Calculated properties

Crystal, Space group, Case, experimental value, Theory, Remark, Result
MgTe, F-43m, "Sb substituting for Mg, 3.7% Sb", -, DFT (PBE), -, lattice constant a 6.531 Å; mean distance from the doped site to its 4 nearest neighbours 3.061 Å; change in volume per atom 1.084 %
Nb6As5P, C2, "S-for-As substitution (SAs) (site 1 of 3), 1 out of 15", -, rev-vdW-DF2, doubtful: it includes the strain energy of another functional's geometry, substitution energy -1.03 eV
CsRbSnCl6, F-43m, -, -, r2SCAN meta-GGA, -, volume 30.7 Å³/atom
ordered HfTa0.5Nb0.5N2, P3m1, "neutral Hf monovacancy (VHf) (site 2 of 2), 32-atom supercell, referenced to the pure elements", -, PET-OMat-S (machine-learned potential), -, formation energy 2.40 eV
cubic SrTiO3, -, "Ga-for-Ti substitution (GaTi), 1 out of 8", undoped SrTiO3 (Pm-3m): band gap 3.2 eV (bulk), HSEsol, -, calculated widest gap near the Fermi level 3.129 eV; calculated gap between filled and empty levels 0.000 eV
ScAlIn2O6, R3, -, -, DFT (PBEsol), -, formation energy -2.47 eV/atom
GaAlO3, R-3, "neutral Al-on-Ga antisite defect (AlGa), 40-atom supercell, referenced to the pure elements", -, SevenNet-l3i5+D3(BJ) (machine-learned potential), -, formation energy -2.91 eV
ordered ZnS0.5Se0.5, R3m, "(11-20) surface, 7.8 Å thin film", -, PBE+D3(BJ), -, electron affinity 3.59 eV
CuZnS2, P3m1, "(11-20) surface, 3.7 Å film", -, DFT (PBE), -, work function 6.00 eV
hexagonal La2O3, -, "N-for-O substitution (NO) (6-fold site), +1.5% biaxial strain in the (0001) plane, 1/18 doping", -, PBE+D3, doubtful: it includes the strain energy of another functional's geometry, substitution energy 4.97 eV
W2MoN3, P-62m, "(10-10) surface, 8.6 Å thin film", -, DFT (PBE), -, work function 4.57 eV
GaAlN2, P3m1, "neutral Ga interstitial, 48-atom cell", -, DFT (PBE), -, largest shift of a host atom 1.880 Å
Ti2CN, R-3m, -, -, DFT (PBEsol), -, lattice constant a 3.003 Å; lattice constant c 14.75 Å; density 5.266 g/cm³; mean distance to the nearest neighbour 2.123 Å; shortest distance between two atoms 2.121 Å
TiNbCu2, P2/m, -, -, SevenNet-l3i5 (machine-learned potential), -, volume 14.7 Å³/atom
HfNbN2, P4/mmm, -, -, RPBE, -, volume 11.5 Å³/atom
KLaTi2O6, I-42m, "(100) surface, 10.9 Å thin film", -, DFT-LDA, -, ionization potential 6.56 eV
ScGeSbTe4, R3m, "neutral Sc-on-Sb antisite defect (ScSb), 28-atom supercell, referenced to the pure elements", -, rVV10, -, formation energy -2.49 eV
fcc Co, -, -, "saturation moment per atom 1.7 μB (fcc, bulk phase value)", DFT (PBE), -, magnetic moment 1.61 μB/atom
GaAl2PAs2, Imm2, "(010) surface, 18.0 Å film", -, LAK, -, electron affinity 3.97 eV
Mo, Im-3m, "(001) surface, 9.5 Å thin film", "Mo (Im-3m): mean surface energy 1.96 J/m² (solid-vapor, at the melting point)", DFT (PBE), -, surface energy 3.18 J/m2
KScBr4, Cmmm, -, -, DFT (PBEsol), doubtful, electron effective mass 1.54 m_e
Rb2SiBrI5, I4mm, "(100) surface, 15.8 Å film", -, r2SCAN meta-GGA, -, electron affinity 5.24 eV
ordered In0.5Al0.5P0.5Sb0.5, R3m, "neutral In monovacancy (VIn), calculated in a cell of 28 atoms", -, DFT (PBEsol), -, largest spin moment on one atom 0.101 μB
ordered Hf0.5Ti0.5O2, Pmc2_1, "Nb-for-Hf substitution (NbHf), 1 out of 4", "Hf0.5Ti0.5O2 (orthorhombic, Pbcn): optical gap 3.42 eV (film, annealed, indirect allowed transition, XPS Hf:Ti 0.38:0.62, optical absorption)", HSE06 hybrid DFT, "doubtful: the run may have ended in a false, metastable or unconverged electronic or spin state", calculated widest gap near the Fermi level 4.310 eV; calculated gap between filled and empty levels 0.000 eV; net spin moment of the cell 0.000 μB; largest spin moment on one atom 0.000 μB
ordered In0.5Ga0.5S0.25Se0.75, Cm, "isolated sheet, 1 ML", -, PET-OMat-S+D3(BJ) (machine-learned potential), -, formation energy -0.47 eV/atom
Li2CdSnGe2, R3m, -, -, PET-OMAD-S (machine-learned potential), -, bulk modulus 44 GPa
Nb2C, P-3m1, "(10-10) surface, 5.4 Å film", -, DFT (PBE), -, mean distance to the nearest neighbour 2.129 Å; distance between the film's outermost nuclei 4.000 Å; shortest distance between two atoms 2.099 Å
BTaO4, I41/amd, -, -, HSEsol, -, calculated band gap 5.15 eV
Mg2Si, Fm-3m, "As substituting for Si, 1 in 8", undoped Mg2Si (Fm-3m): band gap 0.78 eV (0 K), r2SCAN meta-GGA, -, calculated widest gap near the Fermi level 0.233 eV; calculated gap between filled and empty levels 0.000 eV
ordered Sc0.25In0.25Al0.5N, Pm, -, -, DFT-LDA, -, volume 12.1 Å³/atom
CrO3, Ama2, "neutral O monovacancy (VO) (site 3 of 3), O-rich limit, 32-atom supercell", -, DFT-LDA, doubtful: it includes the strain energy of another functional's geometry, formation energy 2.21 eV
ordered Sn0.25Si0.75, C2/m, "(110) surface, d_slab = 7.7 Å, hydrogen termination", -, r2SCAN meta-GGA, -, electron affinity 3.25 eV